Within r2SCAN+rVV10, Zn2Si2As3P [C2] is found to have an energy of formation of -0.3 eV/atom.

BiCd4O10B3 [Cm] was studied in DFT-HSE06, where its energy of formation equals -1.7 eV/atom.